Calculated properties

compound, functional, bond dissociation enthalpy at 298 K [kJ/mol], reaction entropy at 298 K and 1 bar [J/(mol K)]
the gas-phase reaction VEt4 → VEt3 + Et, PBE0-D3(BJ), 186.3, 187